Computed values

1. hcp Au, hexagonal close-packed starting structure: DFT (PBEsol) (remark: doubtful) energy relative to fcc 3.45 meV/atom
2. La2CdS4 (space group Fd-3m, cubic): DFT (PBE) min. optical phonon freq. at Γ (imag. as negative) 24.24 cm⁻¹
3. SbBN2 (space group P3m1, trigonal): DFT (LDA) electronic density of states near the Fermi level (within about 0.4 eV) 0.189 states/eV per atom
4. Ga5P3As2 (space group R3m, rhombohedral), +1% uniaxial strain parallel to [0001]: GFN1-xTB (tight binding) atomic volume 23.2 Å³ per atom